DFT results

Within DFT (r2SCAN), the 197Au Mössbauer spectrum of orthorhombic SrAuInGa$_{2}$ [Imm2] is found to have a QS(Au) of -1.24 mm/s, a principal EFG component V$_{zz}$ at the Au site of -11.7 ×10²¹ V/m² and an asymmetry parameter of the electric field gradient at Au of 0.05.
Within DFT (r2SCAN), the 197Au Mössbauer spectrum of orthorhombic Pd$_{4}$AgAu [Cmmm] is found to have a QS(Au) of -0.34 mm/s, a principal EFG component V$_{zz}$ at the Au site of -3.00 ×10²¹ V/m² and an asymmetry parameter of the electric field gradient at Au of 0.63.
Within DFT (r2SCAN), the 197Au Mössbauer spectrum of monoclinic AgAuSn$_{2}$ [P2$_{1}$/m] is found to have a QS(Au) of 0.61 mm/s, a principal EFG component V$_{zz}$ at the Au site of 5.52 ×10²¹ V/m² and an asymmetry parameter of the electric field gradient at Au of 0.53.
Within DFT (r2SCAN), the 193Ir Mössbauer spectrum of tetragonal Ir$_{2}$TaAl [P4/mmm] is found to have a QS(Ir) of 0.57 mm/s, a principal EFG component V$_{zz}$ at the Ir site of 3.67 ×10²¹ V/m² and an asymmetry parameter of the electric field gradient at Ir of 0.00.
Within r2SCAN+rVV10, the 197Au Mössbauer spectrum of tetragonal Tl$_{2}$CuAuSe$_{4}$ [I$\bar{4}$] is found to have a QS(Au) of -0.25 mm/s, a principal EFG component V$_{zz}$ at the Au site of -2.38 ×10²¹ V/m² and an asymmetry parameter of the electric field gradient at Au of 0.00.
The 193Ir Mössbauer spectrum of monoclinic LiEu$_{2}$IrO$_{6}$ [P2$_{1}$/c] was studied in DFT (r2SCAN), where its QS(Ir) equals 0.57 mm/s, its principal EFG component V$_{zz}$ at the Ir site equals 3.52 ×10²¹ V/m² and its asymmetry parameter of the electric field gradient at Ir equals 0.59.
Within r2SCAN+rVV10, the 197Au Mössbauer spectrum of orthorhombic Rb$_{2}$AuBi [Cmcm] is found to have a QS(Au) of -4.73 mm/s, a principal EFG component V$_{zz}$ at the Au site of -44.5 ×10²¹ V/m² and an asymmetry parameter of the electric field gradient at Au of 0.11.
The 193Ir Mössbauer spectrum of cubic MnFeIrGa [F$\bar{4}$3m] was studied in DFT (r2SCAN), where its QS(Ir) equals 0.66 mm/s, its principal EFG component V$_{zz}$ at the Ir site equals 4.29 ×10²¹ V/m² and its asymmetry parameter of the electric field gradient at Ir equals 0.00.
Within DFT (r2SCAN), the 193Ir Mössbauer spectrum of orthorhombic AgSnIrS$_{3}$ [Cmcm] is found to have a QS(Ir) of -2.29 mm/s, a principal EFG component V$_{zz}$ at the Ir site of -13.0 ×10²¹ V/m² and an asymmetry parameter of the electric field gradient at Ir of 0.95.
Within DFT (r2SCAN), the 197Au Mössbauer spectrum of monoclinic Ba$_{2}$Pd$_{6}$AuGe [C2/m] is found to have a QS(Au) of -4.01 mm/s, a principal EFG component V$_{zz}$ at the Au site of -37.4 ×10²¹ V/m² and an asymmetry parameter of the electric field gradient at Au of 0.24.
Within DFT (r2SCAN), the 193Ir Mössbauer spectrum of Mo2Rh9Ir [P-1] is found to have a QS(Ir) of 0.38 mm/s, a principal EFG component V$_{zz}$ at the Ir site of 2.47 ×10²¹ V/m² and an asymmetry parameter of the electric field gradient at Ir of 0.19.
The 197Au Mössbauer spectrum of triclinic MnAu$_{2}$F$_{8}$ [P$\bar{1}$] was studied in r2SCAN+rVV10, where its QS(Au) equals -2.25 mm/s, its principal EFG component V$_{zz}$ at the Au site equals -19.9 ×10²¹ V/m² and its asymmetry parameter of the electric field gradient at Au equals 0.62.
Within DFT (r2SCAN), the 193Ir Mössbauer spectrum of monoclinic La$_{4}$IrPd$_{2}$ [C2/m] is found to have a QS(Ir) of -1.84 mm/s, a principal EFG component V$_{zz}$ at the Ir site of -11.7 ×10²¹ V/m² and an asymmetry parameter of the electric field gradient at Ir of 0.35.
Within DFT (r2SCAN), the 197Au Mössbauer spectrum of triclinic Pd$_{3}$Ag$_{6}$Au$_{2}$ [P$\bar{1}$] is found to have a QS(Au) of -0.33 mm/s, a principal EFG component V$_{zz}$ at the Au site of -2.84 ×10²¹ V/m² and an asymmetry parameter of the electric field gradient at Au of 0.72.
Within r2SCAN+rVV10, the 193Ir Mössbauer spectrum of triclinic IrNb$_{9}$S$_{20}$ [P$\bar{1}$] is found to have a QS(Ir) of 2.74 mm/s, a principal EFG component V$_{zz}$ at the Ir site of 16.7 ×10²¹ V/m² and an asymmetry parameter of the electric field gradient at Ir of 0.63.
Within DFT (r2SCAN), the 193Ir Mössbauer spectrum of monoclinic Pb$_{2}$MgIrO$_{6}$ [P2$_{1}$/c] is found to have a QS(Ir) of 0.39 mm/s, a principal EFG component V$_{zz}$ at the Ir site of 2.22 ×10²¹ V/m² and an asymmetry parameter of the electric field gradient at Ir of 0.92.